DFT results

With PET-OMat-S (machine-learned potential), we obtain for the (110) surface of B2 NiAl (Pm-3m) (8.2 Å film) a γ_surf of 1.55 J m-2. With WC, we obtain for a (100)-oriented surface of Pd5Cu2 (C2/m) (16.4 Å film) (remark: doubtful: it includes the strain energy of another functional's geometry) a γ_surf of 1.83 J m-2. With PBEsol, we obtain for a (100)-oriented surface of PtNiGe (Pmmn) (5.6 Å film) a γ_surf of 1.46 J m-2. Calculations on a (110)-oriented surface of HfPdBi (I4mm) (9.6 Å film) with PET-OMat-S (machine-learned potential) yield a γ_surf of 0.91 J m-2. Calculations on a (100)-oriented surface of Ca3Hg2 (P4/mbm) (12.6 Å film) with PBEsol yield a γ_surf of 0.75 J m-2. Calculations on a (010)-oriented surface of Ta2S5 (Pmmn) (14.6 Å film) with PW91 (remark: doubtful: it includes the strain energy of another functional's geometry) yield a γ_surf of 0.47 J m-2. With AM05, we obtain for a (100)-oriented surface of Ca2CuO2Cl2 (I4/mmm) (9.5 Å film) (remark: doubtful: it includes the strain energy of another functional's geometry) a γ_surf of 0.85 J m-2. Calculations on a (001)-oriented surface of NiSi (Pmmn) (4.7 Å film) with r2SCAN (remark: doubtful: it includes the strain energy of another functional's geometry) yield a γ_surf of 1.82 J m-2. Calculations on a (001)-oriented surface of BaCeO3 (Pnma) (9.3 Å film) with PBEsol yield a γ_surf of 0.85 J m-2. With revPBE+D3(BJ), we obtain for a (11-20)-oriented surface of A7 Sb (4.4 Å film) (remark: doubtful: it includes the strain energy of another functional's geometry) a γ_surf of 0.66 J m-2. Calculations on a (001)-oriented surface of HfNbN2 (Pmmn) (5.3 Å film) with PBEsol yield a γ_surf of 2.44 J m-2. With PBE, we obtain for a (010)-oriented surface of M'-YTaO4 (P2/c) (11.1 Å film) a γ_surf of 0.58 J m-2. With RPBE, we obtain for a (010)-oriented surface of TaNb3O8 (Cmmm) (3.5 Å film) (remark: doubtful: it includes the strain energy of another functional's geometry) a γ_surf of 1.12 J m-2. Calculations on a (0001)-oriented surface of GdCl3 (P63/m) (6.1 Å film) with revPBE (remark: doubtful: it includes the strain energy of another functional's geometry) yield a γ_surf of 0.22 J m-2. With PBE, we obtain for a (10-10)-oriented surface of RbMnBr3 (P63/mmc) (13.2 Å film) a γ_surf of 0.07 J m-2. With PET-MAD-S 1.6 (machine-learned potential), we obtain for a (010)-oriented surface of LaTiSi2 (Pmc21) (18.9 Å film) a γ_surf of 1.13 J m-2. Calculations on a (11-20)-oriented surface of Cd2ZnTe3 (P3m1) (4.6 Å film) with PET-MAD-S 1.6+D3(BJ) (machine-learned potential) yield a γ_surf of 0.34 J m-2. Calculations on the (110) surface of V2HfSi (Fm-3m) (6.5 Å film) with PBEsol (remark: doubtful) yield a γ_surf of 2.15 J m-2. With PBEsol, we obtain for a (010)-oriented surface of In2Al2BAs5 (Cm) (7.9 Å film) a γ_surf of 0.59 J m-2. Calculations on a (110)-oriented surface of LiIn (Pm-3m) (14.2 Å film) with PBEsol yield a γ_surf of 0.49 J m-2. With RPBE, we obtain for the (110) surface of AlN (F-43m) (14.0 Å film) a γ_surf of 2.27 J m-2. With SevenNet-l3i5 (machine-learned potential), we obtain for a (11-20)-oriented surface of Hf2CH (R-3m) (9.8 Å film) a γ_surf of 1.83 J m-2. Calculations on a (10-10)-oriented surface of Mg2ZnO3 (P-3m1) (5.1 Å film) with SevenNet-0 (machine-learned potential) yield a γ_surf of 1.42 J m-2. With PET-OMat-S (machine-learned potential), we obtain for a (100)-oriented surface of BaZn2Ga2 (P4/nmm) (4.5 Å film) a γ_surf of 0.62 J m-2.